First-principles data

ordered Mg0.75Cd0.25Te (space group P-43m), Ge_Mg center, ordered phase of the alloy / HSE / PL FWHM (300 K, electron capture, initial charge +1) 0.33 eV
baddeleyite (zirconium oxide), Se_O center, O site with 3 Zr ligands, mean bond length 2.09 Å, net spin moment 0 μB when the charge is +4 and 1 μB when it is +3, metastable geometry at charge +4 / r²SCAN (remark: it has rearranged away from the named sites; one charge is never the lowest (negative U); the host also self-traps holes; such energies were too low in their lab check) / vertical photoionisation energy for hole release from charge state +4 2.75 eV